First-principles data

ScCr2Ge2 (space group I4/mmm) (-1% biaxial strain in the (001) plane) was studied in DFT (PBEsol), where its volume equals 15.4 Å³ per atom.
Within HSE06 hybrid DFT, intermetallic TiWMoCo (space group Imm2) (+1% uniaxial strain along [010]) is found to have a calculated band gap of 0.00 eV.